V2PtGe (P4/mmm) by DFT (r2SCAN) => colour CIELAB (L*) 77, colour CIELAB (a*) -1, colour CIELAB (b*) 3, colour CIELAB (C*) 3
Li5SbO5 (C2/m) by DFT (r2SCAN) => elastic constant (C44) 58.5 GPa, elastic constant (C55) 56.0 GPa, elastic constant (C66) 91.1 GPa, elastic constant (C15) 3.1 GPa, elastic constant (C25) 15.1 GPa, elastic constant (C35) -10.2 GPa
Cu-Au-In compound Cu2Au8In (C2/m) by DFT (r2SCAN) => energy of formation -0.06 eV/atom
ZnMn3F8 (C222) by r²SCAN+U => bulk modulus 50 GPa